Computed values

Compound, System, Method, Remark, Harmonic wavenumber [cm-1], Harmonic wavenumber with D in place of H [cm-1]
OH-terminated amorphous SiO₂ (4.1 OH nm⁻²), "band of the torsion of CH3 bonded to C (one mode per cell) at the reacting site after the step O-H* + SiMe3(NEt2) → O-SiMe2(NEt2)* + CH4, supercell cross-section 1.5 nm²", r2SCAN+rVV10, "such values missed their lab check in r2SCAN+rVV10; one small patch, and a learned potential made the glass; the product may have lower forms; less sure, as it couples to atoms that were held", 307, 240